AlW(PO4)3 [R-3]
functional: HSE06
calculated smallest direct gap: 3.79 eV